We ran a model fitted to full electron-phonon transport (PBEsol, on bands fitted to HSE06's) on orthorhombic Zn$_2$BeSe$_3$ [Cmc2$_1$] (carriers: electrons) and found that its optimized power factor S²σ for electron doping (directional mean, model calibrated on full matrix elements) is 5.8 μW/(cm K²).

We ran a model fitted to full electron-phonon transport (PBEsol, on bands fitted to HSE06's) on TmBiO3 [R3c] and found that its optimized power factor S²σ for electron doping (directional mean, model calibrated on full matrix elements) is 5.5 μW/(cm K²).

When trigonal CaBiSbO$_6$ [P312] (carriers: electrons) is calculated with a model fitted to full electron-phonon transport (PBEsol, on bands fitted to HSE06's), the optimized power factor S²σ for electron doping (directional mean, model calibrated on full matrix elements) is 2.8 μW/(cm K²).

When β-SiC (carriers: electrons) is calculated with a model fitted to full electron-phonon transport (PBEsol, on bands fitted to HSE06's), the optimized power factor S²σ for electron doping (directional mean, model calibrated on full matrix elements) is 130 μW/(cm K²).

We ran a model fitted to full electron-phonon transport (PBEsol, on bands fitted to HSE06's) on LiAsO3 [R3c] (carriers: electrons) and found that its optimized power factor S²σ for electron doping (directional mean, model calibrated on full matrix elements) is 5.0 μW/(cm K²).

When cubic GeSi$_4$S$_6$ [F$\bar{4}$3m] (carriers: both) is calculated with a model fitted to full electron-phonon transport (PBEsol, on bands fitted to HSE06's), the optimized power factor S²σ for electron doping (directional mean, model calibrated on full matrix elements) is 6.1 μW/(cm K²).

We ran a model fitted to full electron-phonon transport (PBEsol, on bands fitted to HSE06's, with spin-orbit coupling) on tetragonal ZnGa$_2$SiAs$_4$ [I$\bar{4}$2m] (carriers: electrons) (remark: not converged) and found that its optimized power factor S²σ for electron doping (directional mean, model calibrated on full matrix elements) is 54 μW/(cm K²).

We ran a model fitted to full electron-phonon transport (PBEsol, on bands fitted to HSE06's) on 1T-HfS2 [P-3m1] (carriers: electrons) (remark: not converged) and found that its optimized power factor S²σ for electron doping (directional mean, model calibrated on full matrix elements) is 13 μW/(cm K²).

When orthorhombic Ge$_3$SiO$_8$ [Immm] (carriers: electrons) is calculated with a model fitted to full electron-phonon transport (PBEsol, on bands fitted to HSE06's), the optimized power factor S²σ for electron doping (directional mean, model calibrated on full matrix elements) is 6.6 μW/(cm K²).

We ran a model fitted to full electron-phonon transport (PBEsol, on bands fitted to HSE06's) on luzonite-type Ga$_3$AlAs$_4$ and found that its optimized power factor S²σ for electron doping (directional mean, model calibrated on full matrix elements) is 20 μW/(cm K²).

When tetragonal AgCdZnAlTe$_4$ [I$\bar{4}$] (carriers: electrons) is calculated with a model fitted to full electron-phonon transport (PBEsol, on bands fitted to HSE06's), the optimized power factor S²σ for electron doping (directional mean, model calibrated on full matrix elements) is 8.7 μW/(cm K²).

We ran a model fitted to full electron-phonon transport (PBEsol, on bands fitted to HSE06's, with spin-orbit coupling) on 2H-MoSe$_2$ and found that its optimized power factor S²σ for electron doping (directional mean, model calibrated on full matrix elements) is 34 μW/(cm K²).

We ran a model fitted to full electron-phonon transport (PBEsol, on bands fitted to HSE06's) on rhombohedral GaS [R3m] (carriers: electrons) (remark: not converged) and found that its optimized power factor S²σ for electron doping (directional mean, model calibrated on full matrix elements) is 18 μW/(cm K²).

We ran a model fitted to full electron-phonon transport (PBEsol, on bands fitted to HSE06's) on rhombohedral YAg$_3$Se$_3$ [R$\bar{3}$] (carriers: electrons) and found that its optimized power factor S²σ for electron doping (directional mean, model calibrated on full matrix elements) is 4.9 μW/(cm K²).

We ran a model fitted to full electron-phonon transport (PBEsol, on bands fitted to HSE06's) on trigonal BS [P$\bar{3}$m1] (carriers: electrons) (remark: not converged) and found that its optimized power factor S²σ for electron doping (directional mean, model calibrated on full matrix elements) is 74 μW/(cm K²).

When monoclinic GeBr$_2$ [P2$_1$/m] (carriers: electrons) is calculated with a model fitted to full electron-phonon transport (PBEsol, on bands fitted to HSE06's), the optimized power factor S²σ for electron doping (directional mean, model calibrated on full matrix elements) is 6.3 μW/(cm K²).